Simulation summary

r²SCAN+U run on Ca2MnCrO6 in P2_1/c, No. 14 finished: largest local moment = 2.48 μB, Js = 0.11 T, energy by which FM order is favored over the best competing order = -28.9 meV per magnetic atom
DFT-PBE run on GdGa2 in P6_3/mmc, No. 194 finished: largest local moment = 7.04 μB, Js = 0.00 T, absolute DOS spin polarization at EF = 0.0 %, energy by which FM order is favored over the best competing order = -5 meV per magnetic atom
DFT-r2SCAN run on Hf3Co4NiB2 in P4/mbm, No. 127 finished: largest local moment = 1.03 μB, Js = 0.30 T, absolute DOS spin polarization at EF = 74 %, energy by which FM order is favored over the best competing order = 22 meV per magnetic atom
r²SCAN+U run on PbNi3O6 in P-31m, No. 162 finished: largest local moment = 1.65 μB, Js = 0.00 T, energy by which FM order is favored over the best competing order = -35 meV per magnetic atom
DFT-r2SCAN run on Y2ScGe2 in Immm finished: largest local moment = 0.29 μB, Js = 0.00 T, absolute DOS spin polarization at EF = 0.0 %, energy by which FM order is favored over the best competing order = -49 meV per magnetic atom
DFT-r2SCAN run on CuNi2F6 in P4_2/mnm, No. 136 finished: largest local moment = 1.69 μB, Js = 0.00 T, energy by which FM order is favored over the best competing order = -31.5 meV per magnetic atom
r²SCAN+rVV10 run on CsLaTc2O6 in Fm-3m, No. 225 finished: largest local moment = 1.43 μB, Js = 0.00 T, energy by which FM order is favored over the best competing order = -407.1 meV per magnetic atom
r²SCAN+U run on Cs7V2F11 in I4/mmm, No. 139 finished: largest local moment = 2.27 μB, Js = 0.00 T, energy by which FM order is favored over the best competing order = -22 meV per magnetic atom
DFT-r2SCAN run on NaLaSb in P4/nmm (remark: the magnetic order is undecided) finished: largest local moment = 0.17 μB, Js = 0.00 T, absolute DOS spin polarization at EF = 0.0 %, energy by which FM order is favored over the best competing order = -3 meV per magnetic atom
DFT-r2SCAN run on MnFeRh2 in Fm-3m, No. 225 finished: largest local moment = 3.88 μB, Js = 1.92 T, absolute DOS spin polarization at EF = 63 %, energy by which FM order is favored over the best competing order = 45.3 meV per magnetic atom
r²SCAN+U run on CuIn2TiO6 in Pmmn finished: largest local moment = 0.66 μB, Js = 0.00 T, energy by which FM order is favored over the best competing order = -7 meV per magnetic atom
r²SCAN+U run on LiFeF4 in Pbcn finished: largest local moment = 4.03 μB, Js = 0.00 T, energy by which FM order is favored over the best competing order = -52 meV per magnetic atom
DFT-r2SCAN run on K5Ni2O6 in C2, No. 5 finished: largest local moment = 1.86 μB, Js = 0.00 T, energy by which FM order is favored over the best competing order = -4 meV per magnetic atom
r²SCAN+U+rVV10 run on manganese(II) fluoride in Pa-3, No. 205 finished: largest local moment = 4.28 μB, Js = 0.00 T, energy by which FM order is favored over the best competing order = -15 meV per magnetic atom; vs experimental value: MnF2 (rutile, P42/mnm): ordered moment 5 μB (for Mn)
r²SCAN+U run on Sr4CrRuTc2O12 in P4/m, No. 83 finished: largest local moment = 2.27 μB, Js = 0.00 T
DFT-r2SCAN run on SrTi2Bi2O in P4/mmm, No. 123 finished: largest local moment = 0.53 μB, Js = 0.00 T, absolute DOS spin polarization at EF = 0.0 %, energy by which FM order is favored over the best competing order = -24 meV per magnetic atom
r²SCAN+U run on rutile chromium dioxide finished: largest local moment = 1.91 μB, Js = 0.82 T, absolute DOS spin polarization at EF = 100 %, energy by which FM order is favored over the best competing order = 167 meV per magnetic atom; vs experimental value: saturation magnetisation 0.647 T (298 K)
r²SCAN+U run on Mn2FeO2(AsO4) in P-1, No. 2 finished: largest local moment = 4.09 μB, Js = 0.00 T, energy by which FM order is favored over the best competing order = -139 meV per magnetic atom
DFT-PBE run on Cs2NaTiF6 in R-3m, No. 166 finished: largest local moment = 0.70 μB, Js = 0.06 T, energy by which FM order is favored over the best competing order = 0.0 meV per magnetic atom
r²SCAN+U run on Ra2UZrO6 in Fm-3m, No. 225 finished: largest local moment = 1.66 μB, Js = 0.00 T, energy by which FM order is favored over the best competing order = -1 meV per magnetic atom
r²SCAN+U run on Zn7Mn2O9 in Cm, No. 8 finished: largest local moment = 3.99 μB, Js = 0.00 T, energy by which FM order is favored over the best competing order = -88 meV per magnetic atom
DFT-r2SCAN run on Co2(AsO4)Cl in P2_1/m, No. 11 finished: largest local moment = 2.53 μB, Js = 0.00 T, energy by which FM order is favored over the best competing order = -17 meV per magnetic atom
r²SCAN+U run on Cs2NaNiF6 in C2/m, No. 12 (remark: the magnetic order is undecided) finished: largest local moment = 0.91 μB, Js = 0.07 T, energy by which FM order is favored over the best competing order = 0.0 meV per magnetic atom
r²SCAN+rVV10 run on AlV3O6 in R3, No. 146 finished: largest local moment = 1.46 μB, Js = 0.00 T
r²SCAN+U+rVV10 run on V2BrCl7 in Pm (remark: the magnetic order is undecided) finished: largest local moment = 1.08 μB, Js = 0.10 T, energy by which FM order is favored over the best competing order = 0.0 meV per magnetic atom
r²SCAN+U run on cerium oxychloride in P4/nmm, No. 129 (remark: the magnetic order is undecided) finished: largest local moment = 0.94 μB, Js = 0.20 T, energy by which FM order is favored over the best competing order = 0.0 meV per magnetic atom
r²SCAN+U run on Mn2F7 in P2_1, No. 4 (remark: the magnetic order is undecided) finished: largest local moment = 3.27 μB, Js = 0.77 T, energy by which FM order is favored over the best competing order = 0.0 meV per magnetic atom
DFT-r2SCAN run on EuPt2Al2 in P4/nmm, No. 129 (remark: the magnetic order is undecided) finished: largest local moment = 6.78 μB, Js = 0.00 T, absolute DOS spin polarization at EF = 0.0 %, energy by which FM order is favored over the best competing order = -4 meV per magnetic atom
DFT-r2SCAN run on Fe8Ru3Ir5 in Pm-3m, No. 221 finished: largest local moment = 3.33 μB, Js = 0.00 T, absolute DOS spin polarization at EF = 0.0 %, energy by which FM order is favored over the best competing order = -55 meV per magnetic atom
r²SCAN+rVV10 run on UCI in C2/m, No. 12 finished: largest local moment = 1.75 μB, Js = 0.00 T, energy by which FM order is favored over the best competing order = -36 meV per magnetic atom
r²SCAN+U run on CrTh(PO4)2 in P-1 finished: largest local moment = 3.12 μB, Js = 0.00 T, energy by which FM order is favored over the best competing order = -23 meV per magnetic atom
DFT-r2SCAN run on Sc2PtSi2 in C2/m finished: largest local moment = 0.20 μB, Js = 0.07 T, absolute DOS spin polarization at EF = 37 %, energy by which FM order is favored over the best competing order = 5 meV per magnetic atom